Calculated properties

| Formula | Symmetry | Method | Remark | Largest atomic moment [μB] | Magnetisation [T] | Size of the spin polarisation at Fermi level [%] | Lead of parallel spins over the best other order [meV per magnetic atom] |
|---|---|---|---|---|---|---|---|
| Al₇Cr₈Sb₈PoO₄₈ | No. 35 | r²SCAN+U | the magnetic order is undecided | 2.18 | 0.27 | 100 | 1 |